{"compound": "CuMn₂S₃", "space_group": "Ibam", "method": "r2SCAN", "K_0 [GPa]": 57}